Calculated properties

α-PbO₂-type TiO₂ with 2 Mg and 4 Sb both substituting for Ti per 12 formula units, most stable of the configurations tested, unstressed
functional: r²SCAN+rVV10
remark: this method missed its lab check; these methods wrongly put other TiO2 phases below rutile; the α-PbO2-type cell's phonons weren't tested
energy relative to rutile: 8.3 meV per formula unit

anatase TiO₂ co-doped with 1 Zn substituting for Ti and 2 interstitial H per 16 formula units, most stable of the configurations tested, unstressed
functional: LDA
remark: the same calculation in r2SCAN+rVV10 missed its lab check; the rutile cell can't hold a distortion that may lower it; these methods wrongly put other TiO2 phases below rutile
energy relative to rutile: -4.1 meV per formula unit

anatase TiO2 with 1 Mg for Ti and 2 Sb for Ti in 16 formula units, lowest arrangement found, stress-free
functional: PBEsol
remark: the same calculation in r2SCAN+rVV10 missed its lab check; the rutile cell can't hold a distortion that may lower it; these methods wrongly put other TiO2 phases below rutile
energy relative to rutile: -10.4 meV per formula unit